DFT results

According to DFT (r2SCAN), Nb2Rh [I4/mcm] has a volume of 17.1 Å^3/atom. At the DFT (r2SCAN) level, the (10-10) facet of hexagonal InN (9.2 Å slab) shows a calculated energy gap of 0.47 eV. In the lab, bulk InN (P63mc) shows a band gap of 0.67 eV. At the WC level, a Cd-on-Al substitution (Cd_Al) (site 1 of 2) in AgCu15Al4 [P4/mmm] (25% Cd doping) shows a N(E) within ~0.4 eV of EF of 0.320 states/eV per atom. According to DFT (r2SCAN), an Y-on-Sr substitution (Y_Sr) in BaSrAg2Te2F2 [P4mm] (substitution level 1/4) has a substitution energy E_sub of 1.91 eV. At the LDA (VWN) level, the (111) facet of AuCu3-type YbSn3 (10.7 Å slab) shows a N(E) within ~0.2 eV of EF of 0.667 states/eV per atom. According to OFR2, δ-MoN [P63mc] has a N(E) within ~0.4 eV of EF of 0.396 states/eV per atom. At the TPSS level, HfCoGe [P4/nmm] shows a N(E) within ~0.4 eV of EF of 0.664 states/eV per atom. According to hybrid DFT (HSE06), the (10-10) facet of Sc2HfB6 [P6/mmm] (14.1 Å slab) has a WF of 3.72 eV. At the DFT (r2SCAN) level, a neutral B vacancy defect (v_B) in Al2BAs3 [Imm2] (30 atoms per supercell, pure elements as reference) shows a ΔEf of 1.95 eV. At the DFT (r2SCAN) level, Ru substituting for Ir in IrPt2 [P-3m1] (1 in 9) shows a lattice parameter along the a axis of 2.776 Å, a c lattice constant of 6.698 Å, an avg. dopant–NN distance (12 neighbors) of 2.734 Å and a volume change per atom of -0.159 %. According to BEEF-vdW, a P-on-S substitution (P_S) (site 4 of 6) in HfSnS3Se [P3m1] (substitution level 1/18) has a net magnetic moment of the simulation cell (spin only) of 0.997 μ_B and a largest atomic spin magnetic moment of 0.299 μ_B. According to vdW-DF2, the (100) facet of ScCo2BSi [I4mm] (7.2 Å slab) has a N(E) within ~0.2 eV of EF of 0.641 states/eV per atom.